Computed values

With r2SCAN on HSE06 geometries, we obtain for Zn on Sn's site in rutile SnO2 [P42/mnm] (charge 0, spin 1, about C2v symmetry, nucleus: O with 2 Sn at 2.14 to 2.16 Å and 1 Zn at 2.32 Å, with the most spin, mean of 2 alike) (remark: a lower, rearranged state exists) a nuclear quadrupole coupling constant of ¹⁷O of -12.1 MHz and a site spin magnetisation (Voronoi-cell integration) of 0.826 electrons.

With HSE06 on r2SCAN geometries, we obtain for an H on metal at interstitial H (charge -1) in a-InGaZnO (In:Ga:Zn = 1:2:1) (remark: such values missed their lab check, which had only other elements; a learned potential made the glass; most sites include a lasting rearrangement of the glass; most sites probably have a lower form) an average absolute value of C_Q(²H) across 31 sites of 0.067 MHz, a minimum magnitude of the ²H quadrupolar coupling constant C_Q over 31 sites of 0.032 MHz, a magnitude of the ²H NQCC C_Q, highest of 31 sites of 0.105 MHz, a site-to-site variation in the absolute ²H quadrupole coupling constant C_Q (1σ, 31 sites) of 0.016 MHz, a mean absolute value of C_Q(H-2) over the 7 sites bonded to 1 Ga of 0.075 MHz and a mean abs(C_Q) of ²H over 11 sites coordinated by 1 Ga and 1 Zn of 0.063 MHz.

Calculations on a rhenium-on-magnesium substitution in MgO (most favourable atomic arrangement for each defect charge) with DFT-HSE06 (remark: the supercell may bias an open shell's anisotropy; not checked against measurements) yield a ΔE_f (q = +2, E_F = E_VBM) at a hydrostatic volume change ΔV/V_0 = -1.5% of 96 meV, a ΔE_f (q = +2, E_F = E_VBM) at a hydrostatic volume change ΔV/V_0 = +1.5% of -91 meV, a formation energy relative to the unstrained crystal at -2% biaxial strain in the (001) plane, most stable orientation, defect charge +2, Fermi energy at the valence band edge of 282 meV, a formation energy relative to the unstrained crystal at +2% biaxial strain in the (001) plane, most stable orientation, defect charge +2, Fermi energy at the valence band edge of -108 meV, a formation enthalpy change of the defect in charge state +2 with uniaxial loading along [110] to -1% strain, preferred orientation, Fermi energy at the valence-band edge of 106 meV and a formation enthalpy change of the defect in charge state +2 with uniaxial loading along [110] to +1% strain, preferred orientation, Fermi energy at the valence-band edge of 50 meV.

With DFT-HSE06, we obtain for a germanium-on-hafnium substitution in HfSiO4 [I4_1/amd] (charge +1, spin 1/2, about C1 symmetry, nucleus: O with 1 Si at 1.64 Å and 2 Hf at 2.15 to 2.24 Å, 2.53 Å from the atom with the most spin) a ¹⁷O principal hyperfine coupling constant (smallest in magnitude) of 0.68 MHz, a principal component of A(¹⁷O) with the second-largest magnitude of 1.26 MHz, a principal component of A(¹⁷O) with the largest absolute value of -56.4 MHz and a core-polarization contribution to the ¹⁷O isotropic hyperfine coupling constant of 15.9 MHz.

With DD-r2SCAN + one-dimensional multiphonon theory with HSE06 coupling, we obtain for a pair made of a scandium-on-gallium substitution and a nitrogen self-interstitial in GaN (total spin moment of 1 μB in the 0 charge state and 0 μB in the -1 charge state) (remark: such values missed their lab check badly, and real capture can be far faster) a direct multiphonon electron capture cross-section at 300 K, charge state 0 of 5.5e-15 cm².

Calculations on an In atom (bonded to 5 O; 3.57 Å from the defect) at an O vacancy (charge +2; the missing O was bonded to 1 In and 3 Zn; nearest metals Zn at 2.0 Å, Zn at 2.2 Å, Zn at 2.5 Å, In at 2.6 Å and In at 3.3 Å) in amorphous oxide of In and Zn in the atomic ratio 1:5 with DFT-r2SCAN (remark: not checked against measurements; a learned potential made the glass; without the cell's charged background, about 0.2 eV higher per unit of positive charge; with the core hole its sign may differ) yield an initial-state chemical shift of the In 1s binding energy from its mean in the defect-free film of 0.01 eV and an In 1s binding energy shift in the initial-state approximation, relative to the same atom without the defect of 0.03 eV.

With DFT-r2SCAN, we obtain for Ge on Si's site next to Mg on Si's site in 4H-SiC [P63mc] (on the hexagonal site of Si and the quasi-cubic site of Si, net spin 2 μB at charge 0 and 1 μB at charge -1) (remark: the pair isn't bound at some charges; such barriers missed their lab check, and real ones can be far lower) a classical barrier to hole trapping by the defect in charge state -1, from configuration-coordinate curves of 0.12 eV and a Marcus barrier for hole capture in charge state -1 of 0.07 eV.

With r2SCAN+rVV10, we obtain for layered hexagonal Al0.67Sc0.33N (layers constrained to be planar) co-doped with 4.17% Si on the cation sublattice and 4.17% C on the anion sublattice (cell and ions relaxed to zero stress, single Al30Sc16Si2C2N46 SQS cell) a Bader charge of Al (average) of 2.51 e, a Bader charge of Sc (average) of 1.87 e, a Bader charge of Si (average) of 3.07 e, a Bader charge of N (average) of -2.29 e and a Bader charge of C (average) of -2.85 e.